When CdCl2 on MoS2 is calculated with HSE06 with r2SCAN's spin-orbit shift, the calculated Eg(MoS₂) is 2.07 eV and the calculated Eg(CdCl₂) is 5.39 eV.

When the 2D heterostructure BiOCl/PtSTe is calculated with HSE06 with r2SCAN's spin-orbit shift, the calculated Eg(PtSTe) is 1.23 eV and the calculated Eg(BiOCl) is 3.51 eV.

We ran HSE06 with r2SCAN's spin-orbit shift on the 2D heterostructure PtTeS/BiOI and found that its calculated Eg(BiOI) is 2.01 eV and its calculated Eg(PtTeS) is 1.23 eV.

We ran HSE06 with r2SCAN's spin-orbit shift on the 2D heterostructure MoTeS/MoSTe (remark: unreliable, as it has next to no gap) and found that its calculated Eg(MoSTe) is 1.49 eV and its calculated Eg(MoTeS) is 1.49 eV.